DFT results

C3H7NO2Se [P2_12_12_1]; r2SCAN+D3(BJ); crystallographic density D_x: 2.080 g/cm³; average distance from each atom to its closest neighbor: 1.165 Å; unit-cell edge length a: 5.403 Å; cell length b: 8.251 Å; c: 12.04 Å; Se-site bond distance averaged over the first neighbor shell: 1.484 Å
AuGaTi [P-6m2]; DFT-PBEsol; crystallographic density D_x: 10.87 g/cm³; average distance from each atom to its closest neighbor: 2.634 Å; unit-cell edge length a: 4.343 Å; c: 5.885 Å; mean bond length between the Ti site and its 14 nearest neighbours: 2.913 Å
carbon ditelluride [P4_2/mnm]; r2SCAN+D3(BJ); crystallographic density D_x: 4.060 g/cm³; average distance from each atom to its closest neighbor: 1.905 Å; unit-cell edge length a: 6.879 Å; c: 4.618 Å; Te-site bond distance averaged over the first neighbor shell: 1.905 Å
NSi3 [Cmmm]; r2SCAN+rVV10; crystallographic density D_x: 1.235 g/cm³; average distance from each atom to its closest neighbor: 1.955 Å; unit-cell edge length a: 6.718 Å; cell length b: 11.62 Å; c: 6.772 Å; mean bond length between the Si site and its 3 nearest neighbours: 2.238 Å
Co2FeAl [Fm-3m], +1.6% biaxial strain in the (110) plane; DFT-PBEsol; crystallographic density D_x: 7.332 g/cm³; average distance from each atom to its closest neighbor: 2.431 Å; shortest Al–X distance (X in the first shell): 2.435 Å; maximum first-shell bond length around aluminum: 2.472 Å; ε_zz (z normal to the (110) plane): -0.987 %
AgCr4O8Zn [F-43m]; DFT-r2SCAN; crystallographic density D_x: 5.593 g/cm³; average distance from each atom to its closest neighbor: 1.982 Å; unit-cell edge length a: 8.457 Å; mean bond length between the O site and its 4 nearest neighbours: 2.007 Å
Mg4SSe2Te [R3m]; DFT-r2SCAN; crystallographic density D_x: 3.193 g/cm³; average distance from each atom to its closest neighbor: 2.554 Å; unit-cell edge length a: 4.234 Å; c: 41.68 Å; mean bond length between the Mg site and its 4 nearest neighbours: 2.601 Å
CsK2MnS4 [I-42m]; DFT-HSE06; crystallographic density D_x: 2.462 g/cm³; average distance from each atom to its closest neighbor: 2.552 Å; unit-cell edge length a: 7.782 Å; c: 8.782 Å; S-site bond distance averaged over the first neighbor shell: 2.115 Å
Y4Sc3GaO12 [P-1]; DFT-r2SCAN; crystallographic density D_x: 5.206 g/cm³; average distance from each atom to its closest neighbor: 2.086 Å; unit-cell edge length a: 5.382 Å; cell length b: 5.681 Å; c: 7.848 Å; mean bond length between the Sc site and its 6 nearest neighbours: 2.099 Å
Pt4AgPdSi2 [Cm]; DFT-PBEsol; crystallographic density D_x: 14.76 g/cm³; average distance from each atom to its closest neighbor: 2.396 Å; unit-cell edge length a: 7.705 Å; cell length b: 7.759 Å; c: 5.446 Å; β (conventional cell): 133.5 deg
CoFeGeRu [R3m]; DFT-r2SCAN; crystallographic density D_x: 9.565 g/cm³; average distance from each atom to its closest neighbor: 2.533 Å
AgBr6Cu [P312]; DFT-r2SCAN; crystallographic density D_x: 5.286 g/cm³; average distance from each atom to its closest neighbor: 2.523 Å; unit-cell edge length a: 6.246 Å; c: 6.051 Å; mean bond length between the Br site and its 2 nearest neighbours: 2.590 Å